Simulation summary

* O guest atom in an interstitial hole of the asymmetric 64° (8 -9 1 12)/(3 2 -5 -18) grain boundary of A3 (hcp) Ru, stability rank 134 (of 159 sites, from the most stable down) by ML interatomic potential, 0.8 solute atoms per nm² of area: r2SCAN meta-GGA minimum O-Ru distance 1.91 Å, q_Bader(O solute) -0.98 e, Voronoi cell volume of the O solute 10.1 Å3